r2SCAN+rVV10 run on Si(100)-p(2×2) + 8.5 Br/nm², adsorbed on the bare buckled-dimer surface, removal of one surface atom as SiBr2(g), surface area of 1.18 nm² per cell (remark: not checked against measurements; a rebuilt layer, which a real surface needn't reach; an upper bound) finished: lowest removal energy found among the sites, with any ligands supplied by the surface = 1.31 eV
r2SCAN+rVV10 run on Al(110) + 13.3 F/nm² (adsorbed on the bare surface), removal of one surface atom as AlF3(g), surface area of 0.90 nm² per cell (remark: not checked against measurements; a rebuilt layer, which a real surface needn't reach; an upper bound) finished: lowest removal energy found among the sites, with any ligands supplied by the surface = 3.27 eV
RPBE//r2SCAN+rVV10 run on Cu(100) + 15.8 Cl/nm² (adsorbed on the bare surface), removal of one surface atom as Cu(g), surface area of 1.01 nm² per cell (remark: not checked against measurements; a rebuilt layer, which a real surface needn't reach; an upper bound) finished: lowest removal energy found among the sites, with any ligands supplied by the surface = 3.15 eV
RPBE//r2SCAN+rVV10 run on initially bare a-HfO2 with 5.0 HF adsorbed per nm², removal of one surface atom as H2O(g), surface area of 1.20 nm² per cell (remark: not checked against measurements; a rebuilt layer, which a real surface needn't reach; an upper bound; one patch of a glass that a learned potential made) finished: lowest removal energy found among the sites, with any ligands supplied by the surface = 0.91 eV